Computed values

Crystal, Symmetry, System, Method, Remark, Result
HfTaN2, "C2, no. 5", -, DFT-PBEsol, -, density of states within about 0.4 eV of the Fermi level 0.320 states/eV per atom
Ta10Ge3Si3, "Fmm2, no. 42", -1% uniaxial strain parallel to [100], WC, -, density of states within about 0.4 eV of the Fermi level 0.373 states/eV per atom
V2WMoTe8, "P-6m2, no. 187", -, LDA+U, -, density of states within about 0.4 eV of the Fermi level 0.385 states/eV per atom; spin polarisation near the Fermi level 13.69 %; largest spin moment on one atom 1.821 μB
Nb5N6, P63/mcm, "+2% biaxial strain in the (11-20) plane, other dimensions held", DFT (r2SCAN), -, "density of states within about 0.4 eV of the Fermi level 0.293 states/eV per atom; mean in-plane stress, positive in tension 12.59 GPa"
Co3NiSi8, Pm-3m, -, BLYP, -, density of states within about 0.4 eV of the Fermi level 0.306 states/eV per atom
ZrTa2Nb3N6, "C2/m, no. 12", at p = 4 GPa, DFT-PBE, -, density of states within about 0.4 eV of the Fermi level 0.425 states/eV per atom
CuO, Cmce, -, DFT (LDA), -, density of states within about 0.4 eV of the Fermi level 0.765 states/eV per atom
Nb3VC3Si, "P3m1, no. 156", "-3% [1-100] uniaxial strain, lateral dimensions fixed", DFT-PBE, -, "density of states within about 0.4 eV of the Fermi level 0.494 states/eV per atom; energy relative to the unstrained cell 14.38 meV/atom; uniaxial stress, positive in tension -12.76 GPa"
TaNb2WO8, P-1, -1% uniaxial strain along [010], DFT (r2SCAN), -, "density of states within about 0.4 eV of the Fermi level 0.410 states/eV per atom; energy relative to the unstrained cell 1.058 meV/atom; uniaxial stress, positive in tension -3.274 GPa"
W2Sn2S5Se3, "Cm, no. 8", -, DFT (LDA), "doubtful: the average over energy may be far from the value at the Fermi level itself, and can even change the other way", density of states within about 0.4 eV of the Fermi level 0.412 states/eV per atom
Co2Si, "Pnma, no. 62", spin polarization neglected, DFT (r2SCAN), -, density of states within about 0.4 eV of the Fermi level 0.897 states/eV per atom
Mo3VS8, "Pmm2, no. 25", "+1% biaxial strain parallel to (010), zero out-of-plane strain", GFN1-xTB (tight binding), doubtful: it relaxed to a cell whose proportions differ from the given one's by over 8%, "density of states within about 0.4 eV of the Fermi level 0.486 states/eV per atom; energy relative to the unstrained cell 1.850 meV/atom; mean in-plane stress, positive in tension 1.552 GPa"
SnPt3SSe7, P3m1, "+2.4% biaxial strain in the (0001) plane, other dimensions held", DFT-PBE, -, density of states within about 0.4 eV of the Fermi level 0.214 states/eV per atom
Y3Pd4, "R-3, no. 148", +4.5% uniaxial strain parallel to [0001], LAK, -, density of states within about 0.4 eV of the Fermi level 0.501 states/eV per atom
Hf2Nb2Mo2C5, Cm, -0.8% biaxial strain in the (001) plane, DFT-PBEsol, -, "density of states within about 0.4 eV of the Fermi level 0.347 states/eV per atom; energy relative to the unstrained cell 2.472 meV/atom; mean in-plane stress, positive in tension -4.032 GPa"
CoFe2O4, "Fd-3m, no. 227", "+1.5% biaxial strain parallel to (001), zero out-of-plane strain", DFT-PBEsol, -, "density of states within about 0.4 eV of the Fermi level 0.830 states/eV per atom; spin polarisation near the Fermi level -92.94 %; largest spin moment on one atom 2.221 μB; energy relative to the unstrained cell 6.053 meV/atom; mean in-plane stress, positive in tension 7.048 GPa"